DFT results

When Ca3CrN3 (Cmcm, orthorhombic) (at 300 K) is calculated with r2SCAN meta-GGA, the κL is 8.7 W m⁻¹ K⁻¹, the monoisotopic lattice thermal conductivity is 8.8 W m⁻¹ K⁻¹, the κL at 100 nm grain size is 5.5 W m⁻¹ K⁻¹, the lattice thermal diffusivity is 4.0 mm²/s, the isochoric heat capacity per unit volume is 2.17 MJ/(m³ K) and the specific-heat-weighted anharmonic phonon linewidth in percent of frequency is 1.4.
We ran r²SCAN+SOC on Ba2ZnZrS5 (Cmc21, orthorhombic) (remark: The undoped crystal's own electrons and holes change the coefficient by 10 μV/K or more up to 10¹⁸ per cm³ at 900 K, and the second set's often at heavier doping and lower temperature too. Those values hang on the gap, and on giving electrons and holes the same relaxation time. r2SCAN usually makes a gap too narrow. HSE06 gives these bands a gap of 1.78 eV) and found that its intrinsic thermopower at 600 K with a scattering rate proportional to the density of states is -886 uV/K and its intrinsic thermopower at 900 K with a scattering rate proportional to the density of states is -673 uV/K.
When LaCeN2 (R-3m) is calculated with r2SCAN meta-GGA, the per-axis rms displacement of La atoms from equilibrium at 298 K is 0.071 Å, the per-axis rms displacement of Ce atoms from equilibrium at 298 K is 0.067 Å and the per-axis rms displacement of N atoms from equilibrium at 298 K is 0.095 Å.
When SrCuSF (P4/nmm, tetragonal) is calculated with r2SCAN meta-GGA, the pressure derivative of the highest mode frequency is 5.7 cm-1/GPa, the mode Grüneisen parameter γ(ω_max) is 1.29, the minimum mode Grüneisen parameter γ_min (ω ≥ 50 cm-1) is 1.15 and the K is 74 GPa.